Calculated properties

r²SCAN predicts that manganese vanadium tin selenide (MnVSn2Se8) (space group P-1, no. 2) (remark: not the ground state; doubtful: it includes the strain energy of another functional's geometry) has an alloy formation enthalpy from the C2/m parent compounds MnSnSe4 and VSnSe4 of 4.140 meV atom⁻¹.